Computed values

transition state in the aqueous oxidation of the Si-H bond of SiH(GeH3)2-H (a cluster model of SiGe) by peracetic acid, 3 further explicit waters, etchant at 1 mol/L, one-step oxidation; at this point: Si-O forms, H-O forms, Si-H breaks, O-O breaks and H transfer
functional: B3LYP-D4/C-PCM
interatomic distance r(Si-H) for the bond to the departing group: 1.561 Å
modulus of the imaginary frequency ωi: 595 cm^-1
d(Si–O) of the forming bond: 1.817 Å
attack angle relative to the bond to the leaving group: 62 °

second intermediate in the aqueous cleavage of the Si-H bond of Si(OH)3-H by acid hydrolysis with H3O⁺, 3 further explicit waters, etchant at 1 mol/L, associative path; at this point: adduct
functional: B3LYP-D4/C-PCM
interatomic distance r(Si-H) for the bond to the departing group: 1.470 Å

the transition state of the gas-phase ligand exchange SiHCl2CH2CH3 + Zn(C2H5)2 → SiCl2(CH2CH3)2 + ZnH(C2H5), singlet path
functional: ωB97X-D3(BJ)
bond-breaking Si···H distance: 1.61 Å
Mayer bond order for the Si-H bond being cleaved: 0.52
bond-breaking Zn···C distance: 2.16 Å
Mayer bond order for the Zn-C bond being cleaved: 0.41
bond-forming Si···C distance: 2.19 Å
Mayer bond order (MBO) of the Si–C bond being formed: 0.64

the second intermediate in the aqueous oxidation of the Si-H bond of SiF3-H by peracetic acid with HF, 3 further explicit waters, etchant at 1 mol/L, its parts already together, multistep oxidation; at this point: adduct
functional: B3LYP-D4/C-PCM
interatomic distance r(Si-H) for the bond to the departing group: 1.492 Å
length of the new Si-O bond: 1.926 Å
angle between the newly bound group and the leaving group at the reaction center: 82 °

the first intermediate in the aqueous cleavage of the Si-H bond of Si(SiH3)2(OH)-H (a cluster model of silicon) by water (helped by H3PO4), 3 further explicit waters, etchant at 1 mol/L, associative path; at this point: adduct
functional: B3LYP-D4/C-PCM
interatomic distance r(Si-H) for the bond to the departing group: 1.539 Å